Calculations on a neutral Co interstitial in UCoGa5 (P4/mmm) (28-atom cell, from the pure elements) with DFT (PBEsol) yield a formation enthalpy of 0.8 eV.
With DFT (PBEsol), we obtain for a sheet of Ga2TeS (remark: doubtful) an ionization potential (IP) of 4.8 eV.
With DFT (PBEsol), we obtain for a neutral Al antisite on the Cu site in theta-CuAl2 (No. 140) (24-atom cell) a mean density of states in a window of roughly ±0.4 eV centred on E_F of 0.312 states/eV per atom.
Calculations on Ni5As2 (No. 72) with SevenNet-0 (machine-learned potential) yield a softest optical mode frequency at q = 0 (negative if unstable) of -30.59 cm-1.